Calculated properties

According to r2SCAN+rVV10, the reaction Hf(OtBu)4 → Hf(OtBu)3* + OtBu* (Hf(OtBu)4 = tetrakis(tert-butoxo)hafnium) at a full inhibitor layer of butanal (bound by butanal → C4H7O* + ½ H2; 3.8 per nm²) on clean Ru(0001) surface (simulation cell cross-section 1.57 nm²) (remark: the inhibitors move aside, over an unknown barrier) has a q_Bader of the reacting Ru atom at the transition state of 0.19 e, a q_Bader of the reacting Hf atom at the transition state of 2.64 e and a q_Bader of the reacting O atom at the transition state of -1.13 e.